Formula  Case  Theory  Remark  Result
one adsorbed molybdenum atom at a step with a triangular microfacet (B type) on the (0001) surface of ruthenium  -  GGA-PBEsol  the same calculation in r2SCAN+rVV10 missed its lab check on metal adatoms  adsorption energy of the adatom attached to the step from the lower terrace, free-atom reference (negative = bound) -6.605 eV
Si(100)-(2×1), with one H on each dimer atom  C atom (in C7H7O; bonded to 3 C) of reacted benzaldehyde (turned into C7H7O (with H from the slab, on Si)), coverage 0.85 per nm²  PBEsol ΔSCF on r2SCAN+rVV10 geometries  not checked against measurements; other products may be lower  core-level C 1s binding-energy shift (relative to C bonded to 3 C in gaseous benzaldehyde) -1.46 eV